Within revTPSS, hexagonal Ta6FeAl2 (P-62m) is found to have a DOS near E_F (about ±0.2 eV) of 0.647 states/eV per atom.
Within SCAN+rVV10, trigonal TiPt3Se6Te2 (P3m1) is found to have a calculated E_gap of 0.0 eV.
Within HSEsol, trigonal Ba2SrZr2HfO9 (P-3m1) is found to have a calculated E_gap of 4.8 eV.
rhombohedral Ag6SbPTe6 (R3m) was studied in PBEsol, where its mean atomic volume equals 27 Å³ per atom.